Simulation summary

Compound	System	Method	Remark	Result
H-covered Ge(111)	neutral Sb atom on Ge's site, 1.25 nm² cell	HSE06-D3(BJ)//r2SCAN+rVV10	r2SCAN+rVV10 missed its lab check	segregation energy from the eighth atomic layer to the top atomic layer (negative if favourable) 0.34 eV; segregation energy from the eighth atomic layer to the second atomic layer (negative if favourable) 0.14 eV; segregation energy from the eighth atomic layer to the third atomic layer (negative if favourable) 0.07 eV; segregation energy from the eighth atomic layer to the fourth atomic layer (negative if favourable) 0.04 eV; segregation energy from the eighth atomic layer to the top atomic layer, with that site's H gone to the gas as ½ H2 (negative if favourable) -1.31 eV
Ir(CH₂CHCH₂)(CO)₂/IrAl(110) with mixed Al/Ir termination	-	rev-vdW-DF2	this method missed its lab check	formation energy taking Ir(s), CH₄(g), H₂O(g) and H₂(g) as the reference states 4.65 eV